Simulation summary

formula, space group, system, theory, remark, result, experimental value
Ag₅Y, F4̄3m, "neutral vacant Y site, 24-atom cell", vdW-DF-cx, -, density of states within about 0.4 eV of the Fermi level 0.473 states/eV per atom, -
barium titanate, Amm2, "substitutional Ca on the Ba site, 1 in 8", HSE06, -, calculated widest gap near the Fermi level 3.738 eV; calculated gap between filled and empty levels 3.738 eV, "undoped BaTiO3 (tetragonal, P4mm): band gap 3.3 eV"
ordered SrMg₀.₅Zn₀.₅, R3m, -, WC, doubtful: it includes the strain energy of another functional's geometry, energy of formation 0.03 eV/atom, -
(112̄0) ordered W₀.₅Mo₀.₅AlN₂ surface, P3m1, 6.0 Å film, PBEsol+DMFT, -, largest lasting moment of a d shell in the paramagnet 0.035 μB; largest instantaneous moment of a d shell 1.723 μB, -
L12 Cu₃Au, Pm3̄m, -, r²SCAN+SOC, -, density of states within about 0.4 eV of the Fermi level 0.285 states/eV per atom, -
Ga₂CuSc₂, C2/m, -, r2SCAN, -, density of states within about 0.4 eV of the Fermi level 0.587 states/eV per atom, -
(001) AlPd₂ surface, Pnma, 3.9 Å film, PBEsol, doubtful, density of states within about 0.2 eV of the Fermi level 0.517 states/eV per atom, -
(100) magnesium tin nitride surface, Pna2₁, 8.9 Å film, HISS, -, electron affinity 3.93 eV, -
Nb₂TaCN₂, P3m1, "neutral vacant Nb site (site 1 of 4), 48-atom cell, from the pure elements", PBEsol, -, defect formation energy 4.07 eV, -
MgZrPd2, Fm-3m, "(110) surface, 6.9 Å film", PET-MAD-S 1.6 (machine-learned potential), -, surface energy 1.36 J/m2, -
SrFeRuO6, P312, -, HSE06, doubtful: it includes the strain energy of another functional's geometry, energy of mixing from SrRu2O6 and SrFe2O6 in the P-31m structure -108.1 meV/atom, -
Al₃Fe₂, I4/mmm, "neutral vacant Fe site, 25-atom cell", r2SCAN, -, density of states within about 0.4 eV of the Fermi level 0.495 states/eV per atom; spin polarisation near the Fermi level -39.64 %; net spin moment of the cell 5.598 μB; largest spin moment on one atom 1.570 μB, -